| Formula | Space group | Method | Result |
|---|---|---|---|
| NbMo7F48 | Immm | HSE06+D3 | calculated direct band gap 1.02 eV; ρ 2.72 g cm⁻³; energy relative to the most stable decomposition products 60 meV atom⁻¹ |
| CrNi₆Sn | #187 | r2SCAN | weighted surface energy of the Wulff shape 1.84 J/m2; proportion of the equilibrium particle surface occupied by the dominant facet type 29 %; Wulff shape flatness 1; elongation of the crystal's equilibrium form 1.03; sphericity Ψ of the equilibrium particle shape 0.95; nanoparticle formation energy (size 5 nm) 0.167 eV atom⁻¹ |